PBE+D3(BJ) predicts that a two-dimensional (2D) nanosheet of Al2SSe (space group P63mc, no. 186) (2 layers) (remark: doubtful) has an electron affinity of 4.07 eV.

PBEsol predicts that the HfO2 (001) surface (space group Pbca, no. 61) (15.1 Å film) has an electron affinity of 3.85 eV. Measurements on HfO2 (phase not stated) find an electron affinity of 2.5 eV.